A neutral As-on-Sn antisite defect (AsSn) (site 3 of 3) in Ba₂Au₃Sn₄As (P-4m2, no. 115) (30-site supercell) was studied in HSE, where its density of states within about 0.4 eV of the Fermi level equals 0.330 states/eV per atom.
Zn on the In site (ZnIn) (site 1 of 3) in Ag₂In (P-6m2, no. 187) (site fraction 1/16) was studied in r²SCAN+SOC (remark: doubtful), where its density of states within about 0.4 eV of the Fermi level equals 0.244 states/eV per atom.
IrRh2Al3 (P4/mmm) was studied in GGA-PBEsol, where its density of states within about 0.4 eV of the Fermi level equals 0.304 states/eV per atom.
Within HSE, A15 Nb₃Si (Pm-3n, no. 223) is found to have a density of states within about 0.4 eV of the Fermi level of 0.890 states/eV per atom.
Within GGA-PBEsol, InPd₂SnBi (C2/m, no. 12) is found to have a density of states within about 0.4 eV of the Fermi level of 0.414 states/eV per atom, a shear modulus (Hill average) of 25.26 GPa, a Young's modulus (Hill average) of 69.33 GPa, a Poisson's ratio (Hill average) of 0.372, a longitudinal speed of sound in a polycrystal of 3.549 km/s and a transverse speed of sound in a polycrystal of 1.601 km/s.
Within r²SCAN, the neutral Pd vacancy (VPd) (site 1 of 4) in Pd₉Al₂Bi (P4/mmm, no. 123) (48-site supercell) is found to have a density of states within about 0.4 eV of the Fermi level of 0.556 states/eV per atom.
Within r²SCAN, Ir₄Co₃Ru₂ (Imm2, no. 44) is found to have a density of states within about 0.4 eV of the Fermi level of 1.119 states/eV per atom.
Within MS-B86bl, Sn on the Ni site (SnNi) in nickel aluminum oxide (I4₁/amd, no. 141) (site fraction 1/4) is found to have a density of states within about 0.4 eV of the Fermi level of 0.249 states/eV per atom, a spin polarisation near the Fermi level of -72.86 %, a net spin moment of the cell of 4.658 μB and a largest spin moment on one atom of 1.480 μB.
Within WC, a neutral Si-on-Ga antisite defect (SiGa) (4-fold site) in BaGa₃Si (I4mm, no. 107) (45-site supercell) is found to have a density of states within about 0.4 eV of the Fermi level of 0.304 states/eV per atom.
Au on the Cu site (AuCu) (site 1 of 2) in Co₇Ag₅Cu₂ (P3m1, no. 156) (Au doping level: 16.7%) was studied in r²SCAN, where its density of states within about 0.4 eV of the Fermi level equals 0.598 states/eV per atom, its spin polarisation near the Fermi level equals -56.19 %, its net spin moment of the cell equals 38.27 μB and its largest spin moment on one atom equals 1.983 μB.
The neutral La vacancy (VLa) in LaFeSi₃ (I4mm, no. 107) (25-site supercell) was studied in HISS (remark: doubtful: the average over energy may be far from the value at the Fermi level itself, and can even change the other way), where its density of states within about 0.4 eV of the Fermi level equals 0.339 states/eV per atom.
Bi on the Se site (BiSe) in Nb₂Pt₃S₈Se₂ (P-3m1, no. 164) (site fraction 1/6) was studied in rVV10, where its density of states within about 0.4 eV of the Fermi level equals 0.386 states/eV per atom.
Within optPBE-vdW, Li on the Cu site (LiCu) (6-fold site) in Ni₃Cu₃S₈ (R-3m, no. 166) (site fraction 1/6) is found to have a density of states within about 0.4 eV of the Fermi level of 0.637 states/eV per atom.
Within r²SCAN, the neutral O interstitial (Oᵢ) in Ba₂Au₃ (R-3m, no. 166) (35-site supercell) is found to have a density of states within about 0.4 eV of the Fermi level of 0.463 states/eV per atom.
Ca3Ni7Ge2 (R-3m) was studied in r²SCAN, where its density of states within about 0.4 eV of the Fermi level equals 0.568 states/eV per atom, its shear modulus (Hill average) equals 52.77 GPa, its Young's modulus (Hill average) equals 135.6 GPa, its elastic constant C11 equals 166.4 GPa, its elastic constant C12 equals 60.40 GPa and its elastic constant C13 equals 72.12 GPa.
Ca₂CoNi₃P₄ (P-4m2, no. 115) was studied in GGA-PBEsol, where its density of states within about 0.4 eV of the Fermi level equals 0.549 states/eV per atom, its spin polarisation near the Fermi level equals -9.55 % and its largest spin moment on one atom equals 0.787 μB.
Within r²SCAN+D3(BJ), Bi substituting for Te (site 1 of 2) in SnPtS3Te (Cm) (1 in 4) is found to have a density of states within about 0.4 eV of the Fermi level of 0.194 states/eV per atom.
Within r²SCAN, Pd substituting for Ta in D022 TaAl3 (I4/mmm) (1 in 9) is found to have a density of states within about 0.4 eV of the Fermi level of 0.195 states/eV per atom.
B2 TiRu (Pm-3m) was studied in r²SCAN+SOC, where its density of states within about 0.4 eV of the Fermi level equals 0.250 states/eV per atom.
Within r²SCAN, Ga on the In site (GaIn) in InAl₂C (P6₃/mmc, no. 194) (site fraction 1/8) is found to have a density of states within about 0.4 eV of the Fermi level of 0.159 states/eV per atom.
Within HSE12s, Mn on the Sc site (MnSc) (6-fold site) in Sc₃Cu₄Ge₄ (C2/m, no. 12) (site fraction 1/9) is found to have a density of states within about 0.4 eV of the Fermi level of 0.199 states/eV per atom, a spin polarisation near the Fermi level of 6.33 %, a net spin moment of the cell of 4.181 μB and a largest spin moment on one atom of 4.555 μB.
Within HSE, the neutral Nb vacancy (VNb) (12-fold site) in Nb₆FeAs₂ (P31m, no. 157) (27-site supercell) is found to have a density of states within about 0.4 eV of the Fermi level of 0.453 states/eV per atom.
Within r²SCAN+rVV10, YSc2Pd4Zn (R-3m) is found to have a density of states within about 0.4 eV of the Fermi level of 0.585 states/eV per atom.
Cd substituting for Bi in RhPdBi4 (P4/mmm) (1 in 16) was studied in HSE, where its density of states within about 0.4 eV of the Fermi level equals 0.408 states/eV per atom.
Within HSE, the neutral Pt vacancy (VPt) in ZrPtSe₂Te₂ (P-3m1, no. 164) (24-site supercell) is found to have a density of states within about 0.4 eV of the Fermi level of 0.234 states/eV per atom.
Within r²SCAN, Pb on the Ga site (PbGa) in BaZn₃Ga₄ (P4/mmm, no. 123) (site fraction 1/16) is found to have a density of states within about 0.4 eV of the Fermi level of 0.336 states/eV per atom.
Within LDA, CaRuFeSi₂ (I-4m2, no. 119) (remark: doubtful: the cells may be in different spin or electronic states, so their differences needn't come from the stated change) is found to have a density of states within about 0.4 eV of the Fermi level of 0.758 states/eV per atom.
Within HISS, Ca₂Mg₃Ag (P6₃/mmc, no. 194) is found to have a density of states within about 0.4 eV of the Fermi level of 0.499 states/eV per atom.
Within HSE, Sc8RuCu2 (C2/m) is found to have a density of states within about 0.4 eV of the Fermi level of 0.446 states/eV per atom.
Within HLE17, Hg on the Al site (HgAl) (site 2 of 6) in CoNi₃Cu₂Al₆ (P4mm, no. 99) (Hg doping level: 8.33%) is found to have a density of states within about 0.4 eV of the Fermi level of 0.306 states/eV per atom, a spin polarisation near the Fermi level of 0.86 %, a net spin moment of the cell of 1.311 μB and a largest spin moment on one atom of 0.717 μB.
Ni on the Ga site (NiGa) in D03 Fe₃Ga (Fm-3m, no. 225) (site fraction 1/8) was studied in GGA-PBEsol, where its density of states within about 0.4 eV of the Fermi level equals 1.029 states/eV per atom, its spin polarisation near the Fermi level equals -29.97 %, its net spin moment of the cell equals 49.7 μB and its largest spin moment on one atom equals 2.398 μB.
Within GGA-PBEsol, the neutral Sn vacancy (VSn) in CuSnSb₂ (I-42d, no. 122) (32-site supercell) is found to have a density of states within about 0.4 eV of the Fermi level of 0.515 states/eV per atom.